Computed values

hcp copper(11-20) (space group P6_3/mmc, no. 194), 5.1-Å-thick slab / PBE / surface energy 1.5 J m⁻² [lab value: Cu (fcc, Fm-3m): mean surface energy 1.75 J/m²]
TiSnSe3S, isolated sheet / PBE / average nearest-neighbor distance ⟨dNN⟩ 2.551 Å / thickness between the outermost atoms 3.141 Å / unit-cell edge length a 3.617 Å / b-axis lattice constant 6.606 Å / average distance from S to its 3 nearest neighbors 2.532 Å / average distance from Se to its 3 nearest neighbors 2.678 Å
TiN (titanium nitride), (1 1 0) facet, 8.9-Å-thick slab / r2SCAN / work function φ 2.9 eV [lab value: TiN (Fm-3m): work function 3.75 eV]
Ge3Si2C (space group P3m1, no. 156), arsenic on the germanium site (next to 3 Ge and 1 Si), 1 out of 12 / GFN1-xTB (tight binding) / DOS within ~0.4 eV of EF 0.175 states/eV per atom
Ca2VTaO6 (space group P4/mmm) / PET-OMat-S (machine-learned potential) / V/N 13 Å^3/atom
Ti2TaNbRu4 (space group P4/mmm), neutral Ru-on-Ta antisite, 32-atom cell / PBE / DOS within ~0.4 eV of EF 0.785 states/eV per atom
HfVO4(0 1 0) (space group Cmmm, no. 65), 13.3-Å-thick slab / PBE (remark: doubtful) / DOS within ~0.2 eV of EF 0.549 states/eV per atom / spin polarisation of the electronic states near the Fermi level 57.95 %
Cs2SiCl5F (space group I4mm, no. 107) / SevenNet-l3i5 (machine-learned potential) / formation energy -1.8 eV atom⁻¹